Calculated properties

PBEsol on HSE06 geometries predicts that the (Ti_Al + Hᵢ) complex in AlN (charge +1, spin 1/2, about Cs symmetry, nucleus: Al with 4 N at 1.89 to 1.90 Å, 3.2 Å from the atom with the most spin, mean of 2 alike) (remark: this charge is never the stable one) has an aluminum-27 nuclear quadrupole coupling eQV_zz/h of 1.38 MHz and an atomic spin population (Voronoi partitioning) of 0.006 electrons.
r²SCAN on HSE06 geometries gives Ca on Al's site next to N on O's site in alpha-Al2O3 [R-3c] (charge +1, spin 1/2, about C1 symmetry, nucleus: Al with 6 O at 1.80 to 2.03 Å, 3.47 Å from the atom with the most spin) (remark: this charge is never the stable one) an aluminum-27 nuclear quadrupole coupling eQV_zz/h of -4.48 MHz and an atomic spin population (Voronoi partitioning) of 0.002 electrons.